Simulation summary

Q: What does RPBE//rev-vdW-DF2 give for SiHCl<sub>2</sub> adsorbed on δ-Ni<sub>2</sub>Si(100) (b < a < c setting) with Ni termination (remark: the same calculation in rev-vdW-DF2 missed its lab check)?
A: The formation energy relative to HCl(g), SiH<sub>4</sub>(g) and H<sub>2</sub>(g) is -2.33 eV.

Q: What does r2SCAN+rVV10//rev-vdW-DF2 give for CH<sub>3</sub>C(C)(CH<sub>2</sub>)NH<sub>2</sub>(ads) on β-Mo<sub>2</sub>N(001) (Mo/N-term.) (remark: the same calculation in rev-vdW-DF2 missed its lab check)?
A: The formation energy relative to CH<sub>4</sub>(g), NH<sub>3</sub>(g) and H<sub>2</sub>(g) is 2.51 eV.

Task: estimate the RPBE//rev-vdW-DF2 result for CH<sub>3</sub>CH<sub>2</sub>C(O)CHCHCHCH adsorbed on the Ni (111) facet (remark: the same calculation in rev-vdW-DF2 missed its lab check).
Answer: formation energy relative to CH<sub>4</sub>(g), H<sub>2</sub>O(g) and H<sub>2</sub>(g) 9.02 eV

Q: What does rev-vdW-DF2 give for the Ir(CH<sub>3</sub>NC(CH<sub>3</sub>)NCH<sub>2</sub>) fragment adsorbed on the (110) surface of IrAl terminated by both aluminum and iridium (remark: this method missed its lab check)?
A: The energy of formation from Ir(s), CH<sub>4</sub>(g), NH<sub>3</sub>(g) and H<sub>2</sub>(g) is 4.90 eV.

Q: What does r2SCAN give for substitutional F at the O site in low-density amorphous InGaZnO<sub>4</sub> (ρ = 4.75 g/cm³) (fourfold-coordinated O site, originally 1.88 Å from Ga, 2.10 and 2.22 Å from two In, 2.47 Å from Zn, Fermi level at the bottom of the conduction band, ½F<sub>2</sub> and ½O<sub>2</sub> as references) (remark: a learned potential made the glass; not checked against measurements; one site in one model; may include the glass's own relaxation; in a larger cell the conduction band may take its electrons)?
A: The formation energy in charge state -1 is 0.37 eV.

Q: What does RPBE//rev-vdW-DF2 give for Ta(NH<sub>3</sub>)Cl<sub>4</sub>(ads) on nitrogen-terminated ε-TaN(10-11) (remark: the same calculation in rev-vdW-DF2 missed its lab check; some starts fell apart, so it may be short-lived)?
A: The energy of formation from Ta(s), HCl(g), NH<sub>3</sub>(g) and H<sub>2</sub>(g) is -6.10 eV.

Q: What does rev-vdW-DF2 give for CH<sub>3</sub>CH<sub>2</sub>CH<sub>2</sub>CH<sub>2</sub> adsorbed on the W (110) facet (remark: this method missed its lab check)?
A: The formation energy with CH<sub>4</sub>(g) and H<sub>2</sub>(g) as reference states is 1.40 eV.

Task: estimate the RPBE//rev-vdW-DF2 result for cyclo[C(CH3)(SiI)CHCHCHCH] adsorbed on Si-terminated ZrSi2(021) (axes c < a < b) (remark: the same calculation in rev-vdW-DF2 missed its lab check).
Answer: formation energy (gas-phase reference states: CH<sub>4</sub>, SiH<sub>4</sub>, HI, H<sub>2</sub>) 6.87 eV

Task: estimate the r2SCAN result for N occupying the oxygen site in amorphous 3:1:2 In-Ga-Zn oxide (fourfold-coordinated O site, originally 1.85 Å from Ga, 2.02 and 2.05 Å from two Zn, 2.11 Å from In, Fermi level at the bottom of the conduction band, ½N<sub>2</sub> and ½O<sub>2</sub> as references) (remark: a learned potential made the glass; not checked against measurements, and a related check on crystals missed; one site in one model; includes a lasting rearrangement of the glass).
Answer: formation energy in charge state +1 4.86 eV

Task: estimate the RPBE//rev-vdW-DF2 result for SiF(CH3)2 adsorbed on Ru(0001) (remark: the same calculation in rev-vdW-DF2 missed its lab check).
Answer: formation energy (gas-phase reference states: CH<sub>4</sub>, SiH<sub>4</sub>, HF, H<sub>2</sub>) -0.68 eV

Q: What does HSE06 (relaxed in HSE06) give for interstitial O in amorphous In-Ga oxide (In:Ga = 3:1) (at a site where it rests at charge 0 as a peroxide ion, with O bonded to Ga at 1.96 Å, In at 2.20 Å, and O bonded to Ga at 1.88 Å, In at 2.56 Å, Fermi level at the conduction band minimum, against ½O2) (remark: a learned potential made the glass; not checked against measurements, and a related check on crystals missed; one site in one model)?
A: The formation energy in charge state 0 is 0.89 eV, the formation energy in charge state -1 is 0.59 eV and the formation energy in charge state -2 is -0.51 eV.

Task: estimate the r2SCAN result for O interstitial in amorphous In-Ga-Zn-O (In:Ga:Zn = 5:1:6) (site-averaged, E<sub>F</sub> at the CBM, relative to ½O<sub>2</sub>) (remark: a learned potential made the glass; not checked against measurements, and a related check on crystals missed).
Answer: formation energy in charge state 0 0.60 eV and formation energy in charge state -2 -0.46 eV